Relaxed structures from a DFT study of N on Si's site near the interface of SiO2 on the polar faces of 4H-SiC

They can include metastable forms and reference structures, such as a clean host or a free molecule. Learned potentials proposed many of the starting structures, and made any amorphous part.

A periodic cell (C91H8NO63Si119, charge -3), relaxed in r2SCAN:
282
Lattice="11.0972 0 0 -0.4268 11.089 0 -0.8096 0.6209 25.9901" pbc="T T T"
C 4.038 4.674 0.533
C 4.906 1.658 0.688
C 0.923 5.335 0.681
C 3.187 7.656 0.666
C 8.301 9.234 0.699
C 10.849 0.214 0.786
C 7.922 1.127 0.771
C 1.864 2.433 0.793
C 9.958 3.154 0.834
C 6.973 3.902 0.838
C 0.141 8.401 0.784
C 5.301 9.856 0.815
C 2.297 10.595 0.774
C 6.309 6.877 0.91
Si 10.546 6.646 0.952
Si 3.601 2.943 1.247
Si 2.7 5.89 1.178
N 8.84 6.107 1.2
Si 7.058 10.354 1.263
Si 1.439 0.714 1.39
Si 6.562 2.211 1.396
Si 0.564 3.645 1.389
Si 5.756 5.173 1.398
Si 4.942 8.105 1.381
Si 1.855 8.838 1.351
Si 9.917 9.575 1.371
Si 4.015 11.059 1.38
Si 9.599 1.44 1.505
Si 8.632 4.414 1.474
C 7.622 6.578 1.847
C 2.701 5.87 3.137
C 3.577 2.91 3.187
C -0.289 6.591 3.181
C 7.809 7.333 3.211
C 1.867 8.827 3.242
C 6.995 10.347 3.212
C 1.436 0.694 3.28
C 6.545 2.165 3.284
C 0.58 3.639 3.277
C 8.687 4.321 3.336
C 5.619 5.102 3.279
C 4.841 8.096 3.257
C 9.971 9.559 3.267
C 3.995 11.051 3.266
C 9.563 1.408 3.353
Si 7.372 5.61 3.736
Si 2.297 4.152 3.814
Si 10.391 4.899 3.847
Si 4.39 6.358 3.84
Si 1.392 7.079 3.782
Si 9.535 7.801 3.788
Si 6.578 8.584 3.805
Si 6.137 0.439 3.868
Si 3.144 1.195 3.858
Si 0.17 1.925 3.915
Si 8.258 2.639 3.921
Si 5.254 3.397 3.876
Si 3.564 9.319 3.865
Si 0.574 10.043 3.866
Si 8.692 10.763 3.889
C 2.307 4.139 5.747
C 1.446 7.085 5.732
C 9.537 7.816 5.737
C 6.562 8.571 5.736
C 6.13 0.422 5.778
C 3.146 1.185 5.778
C 0.164 1.912 5.808
C 8.256 2.627 5.81
C 5.271 3.38 5.783
C 10.403 4.864 5.769
C 7.397 5.589 5.754
C 4.411 6.359 5.756
C 3.568 9.316 5.775
C 0.585 10.042 5.782
C 8.689 10.768 5.791
Si -0.264 6.594 6.334
Si 7.829 7.315 6.327
Si 1.442 0.678 6.395
Si 9.543 1.402 6.387
Si 6.548 2.141 6.388
Si 3.572 2.905 6.389
Si 0.595 3.65 6.366
Si 8.681 4.378 6.353
Si 5.704 5.123 6.352
Si 2.717 5.865 6.367
Si 4.856 8.08 6.358
Si 1.866 8.802 6.369
Si 9.968 9.528 6.37
Si 6.984 10.279 6.383
Si 3.999 11.035 6.388
C -0.248 6.595 8.245
C 7.832 7.34 8.24
C 1.446 0.679 8.305
C 9.549 1.398 8.276
C 6.548 2.135 8.285
C 3.577 2.896 8.305
C 0.61 3.64 8.268
C 8.702 4.365 8.265
C 5.691 5.121 8.262
C 2.723 5.854 8.289
C 4.857 8.077 8.277
C 1.874 8.806 8.286
C 9.98 9.541 8.284
C 6.985 10.288 8.298
C 4.002 11.031 8.303
Si 10.007 3.118 8.849
Si 6.963 3.871 8.838
Si 9.13 6.123 8.819
Si 7.845 0.925 8.915
Si 4.85 1.662 8.94
Si 1.874 2.412 8.922
Si 4 4.622 8.914
Si 1.016 5.361 8.9
Si 6.137 6.841 8.88
Si 3.158 7.577 8.908
Si 0.165 8.308 8.892
Si 8.268 9.049 8.893
Si 5.28 9.793 8.918
Si 2.299 10.53 8.912
Si -0.695 11.27 8.904
C 10.026 3.102 10.726
C 6.959 3.857 10.703
C 9.136 6.128 10.685
C 7.853 0.929 10.841
C 1.88 2.417 10.845
C 4.009 4.619 10.839
C 1.024 5.352 10.831
C 6.141 6.839 10.796
C 3.167 7.577 10.833
C 0.168 8.303 10.802
C 8.272 9.052 10.807
C 5.285 9.793 10.838
C 2.301 10.532 10.817
C -0.693 11.279 10.813
C 4.853 1.659 10.884
Si 8.708 4.363 11.105
Si 1.447 0.682 11.414
Si 5.745 5.101 11.39
Si -0.284 6.57 11.398
Si 7.858 7.307 11.388
Si 1.872 8.806 11.422
Si 9.989 9.548 11.4
Si 6.999 10.284 11.441
Si 9.564 1.431 11.454
Si 6.581 2.172 11.453
Si 3.575 2.91 11.501
Si 0.578 3.63 11.458
Si 2.737 5.853 11.456
Si 4.878 8.068 11.462
Si 3.998 11.006 11.481
C 8.718 4.345 12.836
C 1.457 0.683 13.281
C 5.793 5.087 13.282
C -0.306 6.54 13.313
C 7.88 7.277 13.298
C 1.859 8.803 13.309
C 9.996 9.563 13.282
C 7.005 10.281 13.339
C 6.599 2.182 13.399
C 0.545 3.634 13.429
C 2.762 5.867 13.376
C 4.9 8.062 13.418
C 4.003 10.987 13.417
C 9.564 1.457 13.453
C 3.563 2.928 13.478
Si 7.615 5.445 13.807
Si 8.336 2.886 13.893
Si 10.174 4.8 13.863
Si 4.535 6.306 13.93
Si 1.399 7.079 13.908
Si 9.576 7.819 13.858
Si 0.599 10.05 13.896
Si 8.71 10.781 13.945
Si 6.158 0.429 13.967
Si 3.146 1.154 13.969
Si 0.207 1.881 14.004
Si 5.329 3.419 13.971
Si 6.643 8.531 13.973
Si 3.54 9.223 14.04
Si 2.23 4.202 14.052
C 8.697 4.414 15.163
H 1.241 7.153 15.357
O 9.521 7.945 15.495
O 0.656 10.215 15.549
O 6.089 0.41 15.589
O 2.948 1.031 15.606
O 5.5 3.633 15.609
O 4.784 6.177 15.566
O 6.97 8.564 15.614
O 8.716 10.517 15.584
O 0.421 1.666 15.671
O 1.995 4.483 15.677
O 3.325 8.951 15.667
Si 8.469 9.004 16.148
Si 1.523 0.548 16.231
H 8.676 4.453 16.25
Si 5.19 4.929 16.529
Si 6.251 0.722 17.147
H 10.409 1.748 17.087
Si 2.403 5.139 17.108
O 2.439 6.757 17.11
Si 3.091 8.248 17.123
O 7.478 1.75 17.343
O 3.888 4.592 17.426
O 4.908 1.443 17.705
O 6.288 5.293 17.654
O 8.744 8.943 17.716
O 4.558 8.162 17.79
O 1.229 11.502 17.829
O 6.093 10.384 17.881
O 10.043 1.517 17.953
O 2.116 9.114 18.082
O 1.511 4.576 18.332
Si 8.637 2.131 18.41
O 8.738 3.759 18.504
O 8.96 6.468 18.713
Si 5.583 9.05 18.659
Si 8.405 7.977 18.966
Si 1.488 10.333 18.951
Si 4.578 2.196 19.104
O 6.789 8.056 19.079
O 3.01 2.559 19.193
Si 5.91 5.026 19.253
O 5.502 3.472 19.374
Si 8.737 5.05 19.491
Si 1.929 3.668 19.632
O 0.067 10.014 19.631
H 4.87 5.923 19.741
O 8.217 1.44 19.806
O 4.83 9.539 19.982
O 7.257 5.194 20.135
O 5.001 1.147 20.24
O 0.576 2.964 20.169
O 2.51 10.691 20.173
O 9.081 8.574 20.287
O 9.854 4.827 20.618
Si 4.068 10.773 20.683
O 2.564 4.571 20.835
Si -0.957 9.666 20.845
Si 8.713 1.15 21.327
Si -0.437 3.585 21.296
O 9.294 10.958 21.326
O 1.331 6.708 21.639
O 9.605 2.454 21.73
O -0.1 8.976 22.024
Si 1.816 5.231 22.138
O 7.366 0.946 22.209
O 4.527 10.705 22.215
O 0.544 4.218 22.43
Si 0.421 7.588 22.678
O -0.817 6.588 22.971
Si 5.652 11.51 23.11
O 2.687 5.473 23.46
O 5.244 1.552 23.87
O 1.348 7.866 23.972
O 8.856 4.625 24.169
O 6.179 10.553 24.246
O 9.732 2.153 24.349
O 4.226 3.728 24.294
O 2.357 10.132 24.349
O 8.732 10.481 24.295
O 0.001 11.387 24.334
O 2.67 1.608 24.374
Si 9.864 5.934 24.402
O 5.136 6.058 24.428
O 6.843 8.207 24.402
O 4.095 8.276 24.464
Si 3.755 5.205 24.683
Si 4.115 2.225 24.805
Si 2.542 8.59 24.826
Si 10.04 0.641 24.918
Si 7.393 9.705 24.941
Si 1.497 11.365 24.928
Si 5.492 7.546 25.025
Si 8.777 3.255 25.1
O 0.112 5.463 25.244
O 9.367 7.18 25.237
O 7.422 2.248 25.346
H 0.97 3.063 25.689
H 6.202 4.496 25.738
H -0.652 9.145 25.684
H 4.464 10.465 25.713

A periodic cell (C91H8NO63Si119, charge -3), relaxed in r2SCAN:
282
Lattice="11.0972 0 0 -0.4268 11.089 0 -0.8096 0.6209 25.9901" pbc="T T T"
C 4.064 4.666 0.512
C 4.934 1.643 0.634
C 3.205 7.641 0.648
N 8.325 9.337 0.614
C 7.956 1.089 0.747
C 2.323 10.574 0.743
C 10.872 0.154 0.751
C 1.893 2.417 0.754
C 10.009 3.077 0.791
C 7.014 3.878 0.772
C 0.912 5.35 0.75
C 6.347 6.86 0.824
C 0.133 8.307 0.784
C 5.346 9.822 0.779
C 9.02 6.11 0.954
Si 3.638 2.927 1.229
Si 2.745 5.872 1.179
Si 1.884 8.827 1.335
Si 9.943 9.547 1.335
Si 7.062 10.373 1.256
Si 1.47 0.692 1.375
Si 6.583 2.192 1.362
Si 0.592 3.602 1.388
Si 8.69 4.331 1.418
Si 5.807 5.159 1.354
Si 4.967 8.078 1.36
Si 4.05 11.046 1.351
Si 9.642 1.397 1.494
Si 10.775 6.619 1.465
C 7.706 6.661 1.636
C 2.742 5.846 3.125
C 7.857 7.28 3.097
C 1.467 0.669 3.25
C 6.584 2.148 3.24
C 3.614 2.896 3.159
C 5.697 5.094 3.227
C 4.881 8.073 3.223
C 1.896 8.805 3.217
C 9.98 9.527 3.213
C 7.041 10.312 3.159
C 4.032 11.035 3.227
C 9.601 1.389 3.326
C 0.616 3.613 3.261
C 8.737 4.324 3.278
C -0.236 6.577 3.298
Si 6.172 0.418 3.844
Si 3.18 1.175 3.847
Si 5.298 3.381 3.848
Si 2.334 4.124 3.82
Si 7.429 5.591 3.773
Si 4.442 6.333 3.823
Si 1.481 7.068 3.844
Si 9.531 7.799 3.826
Si 6.621 8.547 3.775
Si 0.207 1.897 3.91
Si 8.292 2.621 3.897
Si 10.432 4.837 3.89
Si 3.605 9.303 3.851
Si 0.605 10.023 3.851
Si 8.719 10.751 3.881
C 6.162 0.395 5.74
C 5.301 3.358 5.749
C 2.335 4.11 5.732
C 7.432 5.571 5.724
C 4.441 6.328 5.728
C 1.48 7.06 5.738
C 9.556 7.791 5.73
C 6.594 8.539 5.699
C 3.596 9.286 5.745
C 3.176 1.154 5.752
C 0.191 1.884 5.788
C 8.286 2.61 5.773
C 10.431 4.834 5.768
C 0.605 10.012 5.753
C 8.715 10.742 5.763
Si 7.85 7.296 6.342
Si 1.471 0.653 6.393
Si 9.569 1.381 6.384
Si 6.579 2.117 6.378
Si 3.602 2.877 6.385
Si 0.631 3.618 6.38
Si 8.708 4.35 6.36
Si 5.732 5.097 6.352
Si 2.75 5.833 6.376
Si -0.233 6.568 6.353
Si 4.883 8.052 6.352
Si 1.897 8.784 6.373
Si 9.993 9.511 6.375
Si 7.008 10.254 6.375
Si 4.03 11.007 6.377
C 8.724 4.349 8.245
C 5.723 5.104 8.244
C -0.223 6.579 8.239
C 7.858 7.322 8.232
C 1.475 0.661 8.286
C 9.573 1.386 8.26
C 6.577 2.117 8.264
C 3.607 2.881 8.286
C 0.637 3.621 8.261
C 2.752 5.837 8.277
C 4.885 8.06 8.258
C 1.903 8.791 8.27
C 10.004 9.527 8.266
C 7.01 10.268 8.275
C 4.03 11.014 8.279
Si 6.992 3.853 8.843
Si 9.155 6.103 8.831
Si 7.87 0.909 8.915
Si 4.877 1.645 8.939
Si 1.906 2.395 8.922
Si 10.029 3.107 8.858
Si 4.031 4.606 8.916
Si 1.045 5.344 8.907
Si 6.162 6.825 8.886
Si 3.187 7.562 8.908
Si 0.193 8.3 8.894
Si 8.292 9.039 8.895
Si 5.306 9.779 8.913
Si 2.328 10.518 8.912
Si -0.667 11.256 8.902
C 10.046 3.105 10.723
C 6.993 3.854 10.7
C 9.16 6.117 10.686
C 7.88 0.927 10.833
C 1.911 2.412 10.829
C 4.035 4.615 10.822
C 1.05 5.348 10.823
C 6.169 6.832 10.79
C 3.193 7.573 10.823
C 0.198 8.301 10.785
C 8.296 9.054 10.791
C 5.311 9.787 10.826
C 2.329 10.528 10.806
C -0.664 11.272 10.792
C 4.882 1.647 10.863
Si 8.732 4.359 11.142
Si 1.471 0.678 11.41
Si 5.772 5.086 11.402
Si -0.267 6.568 11.406
Si 7.891 7.303 11.398
Si 1.896 8.802 11.418
Si 10.014 9.541 11.395
Si 7.024 10.283 11.441
Si 9.598 1.431 11.457
Si 6.6 2.176 11.46
Si 3.61 2.902 11.497
Si 0.598 3.619 11.466
Si 2.763 5.845 11.451
Si 4.904 8.059 11.463
Si 4.022 11.001 11.475
C 8.733 4.337 12.874
C 1.48 0.667 13.275
C 5.81 5.074 13.283
C -0.288 6.535 13.305
C 7.9 7.273 13.295
C 1.877 8.788 13.305
C 10.015 9.562 13.273
C 7.02 10.277 13.341
C 9.588 1.451 13.431
C 6.615 2.174 13.395
C 0.566 3.621 13.419
C 2.777 5.853 13.367
C 4.918 8.05 13.417
C 4.023 10.975 13.409
C 3.576 2.914 13.468
Si 9.596 7.815 13.835
Si 8.355 2.861 13.937
Si 5.343 3.407 13.947
Si 10.203 4.797 13.895
Si 7.626 5.447 13.851
Si 4.55 6.292 13.923
Si 1.411 7.063 13.904
Si 0.616 10.039 13.889
Si 8.731 10.784 13.932
Si 6.172 0.43 13.969
Si 3.163 1.143 13.959
Si 0.226 1.87 13.979
Si 2.246 4.186 14.044
Si 6.664 8.521 13.97
Si 3.558 9.212 14.028
C 8.724 4.4 15.197
H 1.258 7.131 15.354
O 9.541 7.949 15.481
O 0.676 10.203 15.548
O 6.045 0.438 15.597
O 2.963 1.021 15.602
O 5.486 3.61 15.601
O 4.756 6.157 15.57
O 6.987 8.572 15.617
O 8.739 10.525 15.575
O 0.426 1.651 15.662
O 2.038 4.458 15.682
O 3.335 8.947 15.664
Si 8.493 9.009 16.125
Si 1.533 0.543 16.217
H 8.709 4.446 16.283
Si 5.19 4.907 16.513
H 10.375 1.734 17.041
Si 6.208 0.763 17.148
Si 2.422 5.13 17.105
O 2.454 6.75 17.125
Si 3.092 8.245 17.112
O 7.419 1.813 17.347
O 3.903 4.579 17.451
O 6.29 5.277 17.647
O 8.768 8.964 17.702
O 4.866 1.458 17.765
O 4.554 8.184 17.798
O 1.234 11.504 17.828
O 10.007 1.545 17.919
O 6.079 10.427 17.885
O 2.111 9.104 18.085
O 1.516 4.592 18.341
Si 8.608 2.164 18.382
O 8.74 3.782 18.552
Si 5.587 9.079 18.641
O 8.964 6.494 18.722
Si 8.408 8.006 18.943
Si 1.498 10.333 18.942
O 6.795 8.086 19.058
Si 4.56 2.226 19.162
Si 5.89 5.044 19.237
O 3.003 2.625 19.328
O 5.507 3.487 19.424
Si 8.711 5.09 19.507
Si 1.889 3.736 19.677
H 4.841 5.94 19.713
O 0.089 10.024 19.666
O 8.186 1.45 19.774
O 4.861 9.559 19.991
O 7.227 5.248 20.136
O 0.53 3.027 20.209
O 2.525 10.684 20.173
O 4.984 1.174 20.306
O 9.069 8.607 20.278
O 9.8 4.891 20.678
Si 4.077 10.774 20.688
Si -0.982 9.703 20.836
O 2.422 4.697 20.897
Si 8.682 1.176 21.282
Si -0.507 3.624 21.322
O 9.276 11.003 21.311
O 9.528 2.491 21.725
O 0.987 6.694 21.807
O -0.211 9.046 22.096
O 7.357 0.945 22.195
Si 1.655 5.272 22.222
O 4.548 10.673 22.233
O 0.428 4.215 22.525
Si 0.179 7.665 22.83
Si 5.633 11.561 23.081
O 9.903 6.908 23.29
O 2.577 5.553 23.513
O 5.213 1.631 23.777
O 8.772 4.55 24.142
O 1.196 7.934 24.061
O 4.136 3.753 24.228
O 2.647 1.607 24.342
O 9.748 2.099 24.309
O 6.726 8.357 24.349
O 2.394 10.132 24.322
O 8.743 10.425 24.319
O 6.183 10.739 24.333
O 0.016 11.318 24.308
O 5.121 6.057 24.359
O 4.021 8.232 24.394
Si 9.479 5.987 24.563
Si 3.718 5.23 24.652
Si 4.089 2.249 24.751
Si 2.492 8.586 24.811
Si 10.076 0.606 24.888
Si 5.43 7.556 24.949
Si 7.348 9.781 24.898
Si 1.517 11.348 24.899
Si 8.78 3.183 25.07
O 7.437 2.184 25.326
O -0.172 5.751 25.305
O 8.443 6.875 25.461
H 0.998 3.05 25.649
H 6.231 4.465 25.671
H -0.679 8.85 25.681
H 4.48 10.438 25.679

A periodic cell (C91H8NO63Si119, charge -3), relaxed in r2SCAN:
282
Lattice="11.0972 0 0 -0.4268 11.089 0 -0.8096 0.6209 25.9901" pbc="T T T"
C 4.125 4.679 0.514
C 3.178 7.628 0.619
C 7.963 1.033 0.737
C 4.964 1.668 0.66
C 1.007 5.263 0.668
C 6.256 7.003 0.673
C 8.165 8.926 0.667
C 10.818 0.042 0.776
C 1.909 2.362 0.775
C 10.049 2.975 0.821
C 7.161 3.978 0.792
C 0.124 8.211 0.807
C 5.275 9.853 0.784
C 2.298 10.541 0.763
C 7.698 7.478 1.008
Si 3.645 2.923 1.238
Si 2.735 5.853 1.159
Si 10.479 6.389 1.15
Si 6.661 2.244 1.347
Si 5.854 5.207 1.298
Si 4.879 8.123 1.334
Si 1.826 8.769 1.335
Si 7.009 10.315 1.268
Si 1.437 0.642 1.379
Si 0.607 3.58 1.372
Si 8.907 4.522 1.444
Si 9.937 9.396 1.379
Si 4.015 11.067 1.367
Si 9.639 1.339 1.503
N 8.528 6.649 1.507
C 2.748 5.849 3.12
C 6.596 2.173 3.237
C 3.621 2.912 3.167
C 5.743 5.144 3.195
C -0.269 6.554 3.228
C 4.864 8.089 3.217
C 1.88 8.799 3.227
C 7.016 10.318 3.192
C 4.019 11.047 3.247
C 1.454 0.665 3.263
C 9.59 1.371 3.346
C 0.613 3.612 3.266
C 8.73 4.353 3.325
C 9.968 9.502 3.262
Si 6.164 0.448 3.849
Si 3.169 1.19 3.847
Si 5.315 3.416 3.83
Si 2.326 4.137 3.806
Si 4.444 6.355 3.815
Si 1.427 7.048 3.79
Si 0.195 1.903 3.91
Si 8.306 2.649 3.888
Si 10.432 4.872 3.874
Si 7.453 5.593 3.907
C 7.842 7.353 3.911
Si 9.598 7.774 3.923
Si 6.56 8.598 3.901
Si 3.577 9.306 3.854
Si 0.587 10.016 3.864
Si 8.712 10.735 3.901
C 5.294 3.39 5.747
C 2.334 4.132 5.737
C 4.454 6.356 5.74
C 1.49 7.069 5.733
C 6.15 0.446 5.757
C 3.168 1.184 5.763
C 0.189 1.901 5.801
C 8.295 2.615 5.788
C 10.437 4.853 5.793
C 7.414 5.506 5.817
C 9.67 7.83 5.832
C 6.491 8.654 5.81
C 3.572 9.316 5.761
C 0.607 10.044 5.775
C 8.707 10.743 5.799
Si 7.851 7.34 6.054
Si 1.468 0.674 6.391
Si 9.567 1.386 6.383
Si 6.576 2.155 6.369
Si 3.601 2.902 6.373
Si 0.625 3.638 6.374
Si 8.722 4.347 6.39
Si 5.723 5.109 6.378
Si 2.757 5.855 6.363
Si -0.207 6.58 6.384
Si 4.851 8.091 6.391
Si 1.88 8.796 6.367
Si 10.01 9.528 6.414
Si 6.984 10.304 6.419
Si 4.021 11.034 6.375
C 7.85 7.344 8.194
C 1.469 0.676 8.301
C 9.571 1.398 8.275
C 6.571 2.139 8.272
C 3.603 2.894 8.294
C 0.639 3.63 8.273
C 8.729 4.357 8.283
C 5.706 5.118 8.272
C 2.746 5.847 8.288
C -0.215 6.58 8.276
C 4.86 8.071 8.293
C 1.891 8.801 8.284
C 10.003 9.551 8.31
C 7.003 10.302 8.317
C 4.022 11.029 8.292
Si 6.984 3.872 8.839
Si 9.132 6.142 8.803
Si 7.867 0.93 8.921
Si 4.874 1.661 8.931
Si 1.902 2.406 8.92
Si 10.033 3.115 8.857
Si 4.021 4.62 8.919
Si 1.042 5.35 8.913
Si 6.178 6.85 8.86
Si 3.172 7.569 8.918
Si 0.183 8.304 8.9
Si 8.278 9.029 8.877
Si 5.298 9.791 8.918
Si 2.319 10.526 8.908
Si -0.676 11.272 8.914
C 10.046 3.101 10.732
C 6.975 3.857 10.705
C 9.151 6.13 10.681
C 7.87 0.936 10.845
C 1.901 2.414 10.845
C 4.025 4.616 10.842
C 1.044 5.346 10.839
C 6.155 6.839 10.792
C 3.177 7.573 10.839
C 0.184 8.303 10.808
C 8.285 9.054 10.805
C 5.298 9.793 10.839
C 2.317 10.53 10.814
C -0.675 11.284 10.82
C 4.871 1.658 10.879
Si 8.725 4.368 11.101
Si 1.464 0.681 11.415
Si 5.761 5.105 11.389
Si -0.272 6.568 11.395
Si 7.871 7.309 11.382
Si 1.884 8.805 11.424
Si 9.999 9.549 11.398
Si 7.014 10.285 11.437
Si 9.58 1.435 11.458
Si 6.597 2.175 11.453
Si 3.593 2.908 11.501
Si 0.597 3.627 11.461
Si 2.752 5.85 11.462
Si 4.892 8.065 11.458
Si 4.013 11.005 11.478
C 8.73 4.347 12.835
C 1.469 0.683 13.284
C 5.805 5.088 13.285
C -0.295 6.541 13.313
C 7.891 7.279 13.298
C 1.869 8.804 13.31
C 10.006 9.565 13.283
C 7.013 10.285 13.339
C 6.61 2.184 13.401
C 0.557 3.633 13.431
C 2.774 5.866 13.381
C 4.909 8.063 13.42
C 4.012 10.988 13.415
C 9.575 1.46 13.454
C 3.575 2.926 13.48
Si 7.627 5.448 13.805
Si 8.347 2.888 13.892
Si 10.185 4.801 13.861
Si 4.545 6.307 13.931
Si 1.409 7.08 13.907
Si 9.585 7.821 13.857
Si 0.607 10.05 13.896
Si 8.72 10.784 13.941
Si 6.165 0.432 13.965
Si 3.156 1.153 13.972
Si 0.217 1.881 14.004
Si 5.339 3.421 13.971
Si 6.652 8.533 13.969
Si 3.549 9.224 14.036
Si 2.241 4.2 14.051
C 8.709 4.416 15.162
H 1.249 7.155 15.355
O 9.528 7.951 15.496
O 6.07 0.422 15.589
O 2.954 1.031 15.611
O 5.501 3.632 15.613
O 4.783 6.177 15.57
O 6.974 8.57 15.613
O 0.662 10.215 15.551
O 8.723 10.525 15.582
O 0.424 1.667 15.674
O 1.999 4.479 15.679
O 3.322 8.956 15.666
Si 8.474 9.012 16.139
Si 1.526 0.549 16.229
H 8.688 4.456 16.248
Si 5.185 4.927 16.529
Si 6.227 0.741 17.144
H 10.395 1.745 17.079
Si 2.399 5.138 17.108
O 2.434 6.755 17.112
Si 3.075 8.25 17.116
O 7.452 1.774 17.332
O 3.884 4.59 17.432
O 4.886 1.459 17.72
O 6.28 5.292 17.66
O 8.739 8.959 17.711
O 4.539 8.172 17.788
O 1.22 11.506 17.832
O 10.021 1.531 17.947
O 6.073 10.404 17.882
O 2.093 9.109 18.079
O 1.5 4.583 18.332
Si 8.614 2.147 18.396
O 8.721 3.772 18.513
Si 5.567 9.063 18.646
O 8.943 6.482 18.706
Si 8.383 7.989 18.949
Si 1.469 10.33 18.947
Si 4.558 2.211 19.121
O 6.769 8.063 19.058
O 2.994 2.587 19.237
Si 5.892 5.034 19.255
O 5.492 3.478 19.396
Si 8.714 5.07 19.489
Si 1.898 3.693 19.647
O 0.05 10.015 19.64
H 4.846 5.929 19.738
O 8.183 1.447 19.787
O 4.823 9.544 19.979
O 7.237 5.216 20.138
O 0.542 2.985 20.179
O 2.493 10.684 20.171
O 4.976 1.153 20.255
O 9.037 8.595 20.277
O 9.829 4.858 20.623
Si 4.048 10.771 20.675
Si -0.998 9.681 20.833
O 2.494 4.618 20.856
Si 8.683 1.167 21.303
Si -0.482 3.603 21.297
O 9.265 10.98 21.318
O 9.55 2.478 21.718
O 1.174 6.706 21.687
O -0.196 8.985 22.044
O 7.344 0.942 22.196
Si 1.727 5.249 22.162
O 4.511 10.693 22.211
O 0.476 4.218 22.458
Si 0.27 7.592 22.72
O 10.105 6.651 23.08
Si 5.621 11.531 23.08
O 2.608 5.506 23.477
O 5.221 1.574 23.833
O 1.197 7.891 24.006
O 4.139 3.709 24.228
O 8.861 4.515 24.175
O 3.953 8.211 24.236
O 6.73 8.206 24.208
O 9.743 2.036 24.319
O 5.104 6.017 24.307
O 2.358 10.118 24.319
O 8.693 10.394 24.315
O 6.147 10.599 24.255
O -0.009 11.273 24.325
O 2.646 1.578 24.381
Si 9.767 5.883 24.485
Si 3.719 5.188 24.639
Si 4.089 2.219 24.784
Si 5.346 7.548 24.796
Si 2.458 8.567 24.773
Si 7.324 9.639 24.81
Si 1.487 11.324 24.923
Si 9.618 11.634 24.913
Si 8.819 3.149 25.108
O 0.1 5.485 25.212
O 7.444 2.148 25.325
O 9.102 6.973 25.426
H 1.001 3.015 25.672
H 6.375 4.583 25.687
H -0.686 8.892 25.703
H 4.439 10.474 25.682
